DFT results

PBEsol on r2SCAN geometries gives Sb diffusing by the vacancy mechanism in tetragonal Al₃Ru₂ in I4/mmm, no. 139 (Sb_Ru + V_Ru start, lowest-energy pair with Sb on the Al site, rich limits from the elemental phases or spontaneous vacancy formation, competing phases ignored) (remark: the same calculation in r2SCAN missed its lab check; an upper bound; diffusion in real samples may be far faster) an activation energy of diffusion with equilibrium vacancies, Ru-rich of 5.41 eV and an activation energy of diffusion with equilibrium vacancies, Al-rich of 3.73 eV.
PBEsol on r2SCAN geometries gives Zr diffusing by the vacancy mechanism in cubic hafnium(IV) carbide in Fm3̄m, no. 225 (Hf sublattice, paired with V_Hf, rich limits at the elemental references or the onset of spontaneous vacancy formation, other compounds not considered) (remark: the same calculation in r2SCAN missed its lab check; a lower path may be missing; diffusion in real samples may be far faster) an activation energy of diffusion with equilibrium vacancies, Hf-rich of 13.04 eV and an activation energy of diffusion with equilibrium vacancies, C-rich of 11.82 eV.
optB86b-vdW on r2SCAN geometries gives Os diffusing by the vacancy mechanism in cubic zirconium(IV) carbide in Fm3̄m, no. 225 (Zr sublattice, paired with V_Zr, rich limits at the elemental references or the onset of spontaneous vacancy formation, other compounds not considered) (remark: the same calculation in r2SCAN missed its lab check; a lower path may be missing; diffusion in real samples may be far faster) an activation energy of diffusion with equilibrium vacancies, Zr-rich of 10.97 eV and an activation energy of diffusion with equilibrium vacancies, C-rich of 9.78 eV.